1. NiCo7 (Pmm2), +1.5% biaxial strain parallel to (001): PBEsol density of states within about 0.2 eV of the Fermi level 0.859 states/eV per atom, spin polarisation near the Fermi level -62.42 %, largest spin moment on one atom 1.614 μB, energy relative to the unstrained cell 6.018 meV/atom, mean in-plane stress, positive in tension 5.999 GPa
2. Re2SeTe3 (P21/m): optB88-vdW volume 26 Å³/atom
3. face-centered cubic Pd: r2SCAN density of states within about 0.2 eV of the Fermi level 2.134 states/eV per atom, mean Fermi velocity 2.836 10⁵ m/s
4. AlGa3P4 (P-43m), -3% biaxial strain in the (001) plane: PBEsol density 3.830 g/cm³, mean distance to the nearest neighbour 2.332 Å, shortest distance from P to its first shell of neighbours 2.331 Å, longest distance from P to its first shell of neighbours 2.336 Å, strain normal to the (001) plane 2.725 %
5. 8H-SiC (P63mc): HSE06+D4 computed band gap 2.7 eV; vs experiment: band gap = 2.86 eV (8H, indirect, exciton gap)
6. LaCuPCl (R3m): PBEsol0 computed smallest direct gap 3.650 eV
7. ZrHfN2 (P4/mmm): PET-MAD-S 1.6 (machine-learned potential) (remark: without LO-TO splitting) top optical phonon 493 cm-1
8. NiCu3 (Pm-3m): PBEsol bulk modulus 181 GPa